Simulation summary

Calculations on an added As atom (bonded to 2 O at 1.77 Å and 1 Si at 2.45 Å; 1.5 Å into the amorphous SiO2 from the interface) at a Si dangling bond (backed by two O and one Si) with As in place of the Si (charge 0; 1.5 Å into the amorphous SiO2 from the interface) in a stack of SiO2 on (110) silicon with r2SCAN ΔSCF on HSE06 geometries (remark: atoms' shifts narrowly missed their lab check; one small model of the interface) yield a difference of the As 3d binding energy from that of gaseous AsH3 (the solid's counted from the valence band maximum of Si, and the gas's from the vacuum level) of -6.07 eV.